Calculated properties

* diamond-cubic Ge (Fd-3m), (111) surface, 9.8 Å film, hydrogen-capped: DFT-r2SCAN VBM depth below vacuum 4.61 eV
* Mn2AlSb (P21), (001) surface, 9.9 Å film: DFT-PBE work function φ 4.15 eV
* zinc oxide, (10-10) face, 11.4 Å thick layer: RPBE (remark: doubtful: it includes the strain energy of another functional's geometry) surface energy per unit area 0.72 J/m²
* TiBrCl (P4/nmm), (100) surface, 11.5 Å film: DFT-PBE maximum local spin moment 1.677 μB